Cd₇S₂Se₃Te₂ (Cm, monoclinic), Sb substituting for Te (SbTe) (site 2 of 2), 1 of 6 replaced by r2SCAN+D4 => calculated E_LUMO − E_HOMO 0.000 eV